{"formula": "MoSe2Te2W", "sg": "P-6m2", "case": "(0001) biaxial strain, ε∥ = +2.4%, ε⊥ = 0", "xc": "LDA", "remark": "doubtful: the gap is so narrow that the bands may be inverted", "mean electron mass [electron masses]": 0.61}